DFT results

formula  space group  method  remark  result
La₄Pt₃  R-3c  DFT-r2SCAN  -  field gradient Vzz (Pt) 24.8 ×10²¹ V/m²; field gradient's asymmetry (Pt) 0.35
wurtzite aluminum arsenide  -  DFT-r2SCAN  signs depend on the cell's orientation  electrons' part of the Pockels coefficient (r33) -1.59 pm/V; electrons' part of the Pockels coefficient (r51) 0.69 pm/V; electrons' part of the Pockels coefficient (r13) 0.71 pm/V
RbAu₂F₇  C2/c  DFT-r2SCAN  -  field gradient Vzz (Au) -24.3 ×10²¹ V/m²; field gradient's asymmetry (Au) 0.70
ML PbI₂/Mo(110) interface  -  r2SCAN+rVV10 with HSE06 band edges  the sheet didn't stay whole; this method failed a lab check: a barrier's change between two contacts, against spectra  electron barrier 0.808 eV